First-principles data

| formula | symmetry | system | method | remark | result |
|---|---|---|---|---|---|
| cubic Be3HgTe4 | P-43m | under biaxial strain of -1.5% in the (110) plane | r2SCAN | - | strain energy per atom 3.891 meV/atom; mean in-plane normal stress in the tension-positive convention -1.639 GPa |
| cubic SrSnH6 | Fm-3m | - | r2SCAN | - | conduction-band effective mass 0.36 m₀ |
| tetragonal SNF | P-42_1c | at a pressure of 1 GPa | HSE06+D3(BJ) | - | calculated bandgap energy 4.82 eV |
| tetragonal Pt2RhAl | P4/mmm | - | optPBE-vdW | - | volume per atom 14.9 A^3/atom |
| rhombohedral NaSr2O6I | R-3 | - | HSE06 | - | calculated bandgap energy 4.66 eV |
| tetragonal Mg2SnSiP4 | I-4 | - | HSE06 | - | calculated minimum direct band gap 2.339 eV |
| tetragonal Au4Cu | I4/mmm | - | EAM (force field) | without LO-TO splitting | ω_max(Γ) 178 cm⁻¹ |
| rhombohedral GeSb2Te4 | R3m | +1% axial strain in the [11-20] direction | rVV10 | - | strain energy per atom 0.512 meV/atom; axial stress under uniaxial loading (tensile positive) 0.485 GPa |
| orthorhombic HfMoPt4 | Pmmm | - | PET-MAD-S 1.6 (machine-learned potential) | - | bulk modulus 216 GPa |
| orthorhombic ordered BeTe0.25Se0.75 | Amm2 | - | r2SCAN+D3(BJ) | without LO-TO splitting | ω_max(Γ) 573 cm⁻¹ |
| tetragonal V4CrMn | P4/mmm | - | r2SCAN | - | frequency of the lowest Γ-point optical mode (negative values denote imaginary frequencies) 79.51 cm⁻¹ |
| Ba2STe | R3m | - | r2SCAN | - | frequency of the lowest Γ-point optical mode (negative values denote imaginary frequencies) 67.28 cm⁻¹; lattice thermal conductivity (κ_xx + κ_yy + κ_zz)/3 at 300 K 2.528 W/mK; κ_L (⊥ c, 300 K) 2.515 W/mK; c-axis lattice thermal conductivity at 300 K 2.554 W/mK; directionally averaged lattice thermal conductivity at 300 K without isotope scattering 2.550 W/mK |
| orthorhombic Cs3TaSe2Po2 | Fmm2 | - | r2SCAN | - | formation energy from the elements -1.08 eV/atom |
| monoclinic K3NaS4O10 | Pm | - | r2SCAN | - | volume per atom 16.4 A^3/atom |
| CuGaSnSe4 | I-4 | - | PBEsol | - | volume per atom 24.2 A^3/atom |
| monoclinic Cu2ZnSiSe2Te2 | C2 | - | PBEsol | - | volume per atom 23.2 A^3/atom |